Calculated properties

Within r²SCAN with HSE06 band edges, interstitial Ni in MgAl2O4 spinel (Fd-3m) (in the growth that favours it most, with chemical potentials relative to the elements of 0 eV for Ni) (remark: a lower state may be missing; an unsure finite-size correction; not checked against measurements) is found to have a formation energy in the +4 charge state with the Fermi level at the valence band maximum of -3.77 eV and a formation energy in the +3 charge state with the Fermi level at the valence band maximum of -3.26 eV.